We ran LAK on r2SCAN geometries on an O atom (bonded to 2 In and 1 Ga at 1.82 to 2.16 Å) (the lower in coupling of 2 such) in amorphous InGaZnO4 (cooled at 3 K/ps) (defect-free, quenched sample 2) (remark: such values missed their lab check; a learned potential made the glass) and found that its ¹⁷O C_Q is 3.90 MHz.